Simulation summary

compound & symmetry & system & functional & adsorption energy of whole N2 in RPBE [eV] \\
\hline
Ba6GeO2 & C2/m & (001) slab & RPBE & -0.95 \\
intermetallic Mn3FeAl4 & P4/mmm & (104) slab & RPBE & -0.25 \\
strontium nickel silicide SrNi2Si & Pmmn & (100) slab & RPBE & -0.45 \\
ScTi2N2 & Immm & (103) surface & RPBE & -1.80 \\
intermetallic PrSn2 & Cmmm & (010) slab & RPBE & -0.19 \\
Zr4PSe5 & C2/m & (11-1) surface & RPBE & -0.12 \\
iron aluminum boride Fe21Al2B6 & Fm-3m & (111) slab & RPBE & -0.26 \\
Ho5S4Si & I4/m & (001) slab & RPBE & -0.23 \\